Calculated properties

GeSi3O8 (P-4) was studied in DFT (r2SCAN), where its atomic volume equals 15.0 Å³/atom.